With r2SCAN+rVV10, we obtain for an unsupported monoclinic θ-Al2O3(100) film (C2/m, 6 cation layers) (indexed on a 11.8 × 2.9 × 5.6 Å cell, 2×1 cell, with 2 × (O replaced by NH) on each face per 33 Å² cell) (remark: not checked against measurements) a longitudinal surface stress along the 5.81 Å edge of the surface cell (negative if compressive) of 2.19 N/m, a tension-positive surface stress at right angles to the cell's 5.81 Å side of -0.26 N/m and a shear surface stress abs(f12) (axis 1 along the 5.81 Å lattice vector) of 0.00 N/m.